Calculated properties

According to DFT-PBEsol, the (010) surface of Cd5ZnO6 (C2/m) (4.9 Å film) (remark: doubtful) has a vacuum work function of 4.68 eV.
At the DFT-PBEsol level, the neutral V<sub>Ti</sub> defect (site 1 of 2) in Ti<sub>2</sub>LaNaO<sub>6</sub> (R3, no. 146) (40-site supercell, all Δμ = 0 relative to the elemental phases) shows a formation energy E<sub>f</sub> of 15.14 eV.
According to DFT-HSE06, PtLu<sub>2</sub> (Pnma, no. 62) (remark: doubtful: it includes the strain energy of another functional's geometry) has an E<sub>f</sub> of -1.08 eV/atom.
At the HISS level, Al<sub>4</sub>CuRh<sub>3</sub> (Pmmm, no. 47) shows an electronic DOS in a window of about ±0.4 eV centered on the Fermi energy of 0.282 states/eV per atom.
At the DFT-PBEsol level, a (100)-oriented surface of Cs<sub>2</sub>GeF<sub>2</sub>Cl<sub>4</sub> (I4/mmm, no. 139) (thickness t = 3.5 Å) shows a calculated minimum direct energy gap of 3.475 eV.
At the DFT-HSE06 level, the La<sub>Ba</sub> defect in RuScBa<sub>2</sub>O<sub>6</sub> (Fm-3m, no. 225) (1 of 6 replaced) (remark: not the ground state) shows an electronic DOS in a window of about ±0.4 eV centered on the Fermi energy of 0.088 states/eV per atom, a spin polarization P close to the Fermi level of -100 %, a net spin magnetization integrated over the cell of 8 Bohr magnetons and a largest on-site spin moment of 1.793 Bohr magnetons.
According to HISS, a (110)-oriented surface of RuHf<sub>2</sub> (P4/mmm, no. 123) (thickness t = 9.1 Å) (remark: doubtful: it includes the strain energy of another functional's geometry) has an E<sub>surf</sub> of 2.20 J m⁻².
At the DFT-PBEsol level, Sn<sub>2</sub>Ni (Pnma, no. 62) shows a mean atomic volume of 19.6 Å^3/atom.
According to DFT-HSE06, the (110) surface of MgScRhPt (F-43m) (4.5 Å film) (remark: doubtful) has a vacuum work function of 4.01 eV.
According to r2SCAN+SOC, the As<sub>S</sub> defect (next to 1 Ti and 2 Zr) in a sheet of TiZr<sub>3</sub>S<sub>8</sub> (1 of 24 replaced) (remark: doubtful: it includes the strain energy of another functional's geometry) has an energy of substitution of 2.86 eV.
At the r2SCAN+rVV10+SOC level, the Hg<sub>Al</sub> defect in Al<sub>2</sub>Pd (Fm-3m, no. 225) (1 of 32 replaced) (remark: doubtful) shows an electronic DOS in a window of about ±0.4 eV centered on the Fermi energy of 0.337 states/eV per atom.
According to DFT-PBEsol, Ta substituting for Ga in B2 CoGa (Pm-3m) (1 in 16) has an electronic DOS in a window of about ±0.4 eV centered on the Fermi energy of 0.584 states/eV per atom, a spin polarization P close to the Fermi level of 14.93 %, a net spin magnetization integrated over the cell of 3.769 Bohr magnetons and a largest on-site spin moment of 0.296 Bohr magnetons.
According to DFT (LDA), the Ni<sub>Si</sub> defect in SiTe (R-3m, no. 166) (1 of 14 replaced) has an energy of substitution of 0.27 eV.
According to DFT-HSE06, the neutral H<sub>i</sub> defect in SnZnO<sub>3</sub> (R32, no. 155) (40-site supercell, all Δμ = 0 relative to the elemental phases) (remark: doubtful: it includes the strain energy of another functional's geometry) has a formation energy E<sub>f</sub> of 1.43 eV.
At the DFT-HSE06 level, a (110)-oriented surface of Al<sub>5</sub>Ni<sub>2</sub>Co<sub>2</sub>Rh (P4/mmm, no. 123) (thickness t = 8.1 Å) (remark: doubtful) shows a vacuum work function of 4.91 eV.
According to r2SCAN+SOC, monoclinic Fr3HBrF (C2/m, No. 12) (remark: doubtful: it includes the strain energy of another functional's geometry) has a formation energy referenced to the P-3m1 phases of Fr<sub>3</sub>HF<sub>2</sub> and Fr<sub>3</sub>HBr<sub>2</sub> of 53.63 meV per atom.